Simulation summary

Si2GeC (P-4m2); DFT-r2SCAN; N(E) within ~0.4 eV of E_F 0.117 states/eV per atom
Ti3W3Sb2 (R32); DFT-PBEsol; N(E) within ~0.4 eV of E_F 0.557 states/eV per atom
Au2AgSn (P-6m2), Bi-on-Sn substitution, 1-in-8 replacement; DFT-PBE; N(E) within ~0.4 eV of E_F 0.446 states/eV per atom
MnFeCo2Ni4 (Pmm2); DFT (LDA); N(E) within ~0.4 eV of E_F 1.178 states/eV per atom; spin polarization near the Fermi level -0.87 %; maximum atom-resolved spin moment 2.747 Bohr magnetons
ordered Hf0.75Zr0.25N (Pm-3m); r2SCAN+rVV10; N(E) within ~0.4 eV of E_F 0.299 states/eV per atom
2H-TaS2, neutral vacant Ta site, 24-atom supercell; DFT-PBEsol (remark: doubtful); N(E) within ~0.4 eV of E_F 0.584 states/eV per atom
Al2Cu (P-3m1), neutral Al vacancy, under +2% of biaxial strain in the (0001) plane ({111} on the underlying cubic axes), 27-atom cell; PBE+D3 (remark: doubtful); N(E) within ~0.4 eV of E_F 0.355 states/eV per atom
cubic PdSe2, neutral vacant Se site, 24-atom supercell; revPBE; N(E) within ~0.4 eV of E_F 0.595 states/eV per atom